DFT results

* interstitial Cl in amorphous In2O3, at a site where it rests at charge -1 as a chloride ion, with Cl bonded to In at 2.46 Å, In at 2.93 Å, Fermi level at the conduction band minimum, against ½Cl2: HSE06 (relaxed in HSE06) (remark: a learned potential made the glass; not checked against measurements; one site in one model; includes a lasting rearrangement of the glass) formation energy (charge -1) -0.05 eV
* AlP in F-43m, cleavage along the (110) plane, cleavage across an interplanar gap of 1.94 Å, exposing Al and P atoms on each side: r²SCAN density of broken bonds 9.4 per nm², longitudinal elastic stiffness along the plane's normal 170 GPa
* Ga-Zn-O in the amorphous phase (Ga:Zn at. ratio 5:1), O atom (bonded to 2 Ga and 1 Zn; 1.81 Å from the defect) at interstitial H (charge -1; as a hydroxyl; nearest metals Ga at 2.3 Å, Zn at 2.4 Å, Ga at 2.6 Å, Ga at 3.1 Å and Zn at 3.2 Å): r²SCAN (remark: not checked against measurements; a learned potential made the glass; metals trap two of the electrons; without the cell's charged background, about 0.2 eV higher per unit of positive charge; with the core hole its sign may differ) initial-state O 1s binding-energy shift (relative to its element's mean in the defect-free film) 0.10 eV, initial-state O 1s binding-energy shift (relative to the same atom without the defect) 0.07 eV
* monoclinic ZrO2 in P21/c, Ru on Zr's site, charge +1, spin 3/2, about C1 symmetry, nucleus: Zr with 7 O at 2.04 to 2.25 Å, 3.2 Å from the atom with the most spin: HSE (remark: hardly checked against measurements for such a metal; the isotropic part is numerically unsure by about 3 MHz; the isotropic part lacks core polarization) isotropic ⁹¹Zr hyperfine coupling a -7.08 MHz